Simulation summary

[r2SCAN meta-GGA] ordered In₀.₅Al₀.₅P₀.₂₅Sb₀.₇₅ [P4̄m2]: CBM effective mass = 0.08 m₀
[WC] ZnSiO₃ [Ibam], +1% uniaxial strain parallel to [001]: calculated min. direct gap = 3.654 eV
[evGW@r2SCAN] rhombohedral S [R3̄]: calculated bandgap = 4.7 eV; vs measured: S (Fddd): band gap = 2.5 eV
[HSE06 hybrid DFT] UAl3 [Pm-3m], +2.25% uniaxial strain along [001], other dimensions held (remark: not the ground state): electronic density of states near the Fermi level (within about 0.2 eV) = 0.385 states/eV per atom, spin polarization around the Fermi energy = -0.48 %, maximum atom-resolved spin moment = 2.399 Bohr magnetons, E_strain = 5.241 meV/atom, uniaxial stress (tension positive) = 3.629 GPa